CrBaC (P4/nmm) by r2SCAN+rVV10 → resistivity × MFP, worst axis 180 ×10⁻¹⁶ Ω m²